DFT results

PBEsol run on orthorhombic VTa3O8 (Cmmm, no. 65), neutral missing Ta atom (site 2 of 2), vs. pure elements, 24 atoms/cell (remark: doubtful: it includes the strain energy of another functional's geometry) finished: defect formation energy = 3.16 eV
LDA run on rutile IrO2, neutral missing O atom, Ir-rich environment, 24 atoms per supercell (remark: doubtful: it includes the strain energy of another functional's geometry) finished: defect formation energy = 2.73 eV
PW91 run on cubic ordered Sn0.125Si0.875 (P-43m, no. 215), neutral Si-on-Sn antisite, Si-rich environment, 32 atoms per supercell (remark: doubtful: it includes the strain energy of another functional's geometry) finished: defect formation energy = -0.09 eV
vdW-DF2 run on orthorhombic Ru5Si3 (Pbam, no. 55), neutral missing Ru atom (next to 8 Ru and 6 Si), Si-rich environment, 32 atoms per supercell (remark: doubtful: it includes the strain energy of another functional's geometry) finished: defect formation energy = 0.67 eV
PBEsol run on orthorhombic Pt2Mo (Immm, no. 71), neutral missing Mo atom, Pt-rich environment, 27 atoms per supercell finished: defect formation energy = 1.72 eV
PBE+D3(BJ) run on monoclinic BiSb3SeTe5 (Cm, no. 8), neutral missing Te atom (site 4 of 5), vs. pure elements, 30 atoms/cell finished: defect formation energy = 1.74 eV
PBEsol run on hexagonal AgMo2KC2 (P-6m2, no. 187), neutral Ag interstitial, vs. pure elements, 24 atoms/cell finished: defect formation energy = 1.27 eV
PET-OMat-S (machine-learned potential) run on cubic RuNi3Si8 (Pm-3m, no. 221), neutral missing Ni atom, vs. pure elements, 24 atoms/cell finished: defect formation energy = 2.22 eV
PBEsol run on hexagonal Cu5Ca (P6/mmm, no. 191), neutral missing Ca atom, Ca-rich environment, 36 atoms per supercell finished: defect formation energy = 2.72 eV
PBEsol run on trigonal ordered Ga0.5Al0.5N (P3m1, no. 156), neutral Al interstitial, vs. pure elements, 36 atoms/cell finished: defect formation energy = 7.31 eV
PBE run on hexagonal MoTaN2 (P6_3/mmc, no. 194), neutral Ta-on-Mo antisite, vs. pure elements, 32 atoms/cell finished: defect formation energy = -1.22 eV
PET-OMat-S (machine-learned potential) run on MoGeSi (I4mm), neutral Si vacancy, 27-atom cell, from the pure elements finished: defect formation energy = 1.79 eV